Calculated properties

BaMg2Si2 [I4/mmm], Al_Mg center, sublattice concentration 1/10 | r2SCAN+SOC | substitution energy: 0.34 eV
AlRu6Ti5 [Immm], neutral H_i center, 24-atom supercell | AM05 | density of states within about 0.4 eV of the Fermi level: 0.273 states/eV per atom
Co5Ga [C2/m] | LDA | theoretical band gap: 0.00 eV
HfNbS8Sn2 [Pm], sheet, layer number N = 1 | r2SCAN+D3(BJ) | work function: 5.76 eV
BaO6RhTe [P312], (11-20) surface plane, 7.8 Å thick | HISS | net moment: 0.11 μB per atom
FePdPt4 [P4/mmm], (110) surface plane, 7.7 Å thick | LDA | theoretical band gap: 0.00 eV
FH2K3 [Immm], (100) surface plane, 3.9 Å thick | HISS | theoretical band gap: 4.09 eV
W4Ni3 [Cm], (010) surface, 5.3 Å film | PBEsol (remark: doubtful: the cells may differ in a second way, such as a distortion that only some of them made, so their differences needn't come from the stated change) | work function: 4.38 eV
Br6CaSn2 [C2/m] | LDA (remark: doubtful) | hole mass (harmonic mean over directions): 0.858 m_e
Mo3N4Ti [P63/mmc], C_N center (next to 6 Mo), 12.5% C doping | HSE06 | density of states within about 0.4 eV of the Fermi level: 0.343 states/eV per atom
Ca2Ga2O5 [Ima2] | GW (G₀W₀@r2SCAN) | theoretical widest gap near the Fermi level: 4.344 eV | theoretical gap between filled and empty levels: 4.344 eV
C2CaRhRu [I-4m2], Pd_Ru center, sublattice concentration 1/5 | LDA (remark: doubtful: it includes the strain energy of another functional's geometry) | substitution energy: 0.65 eV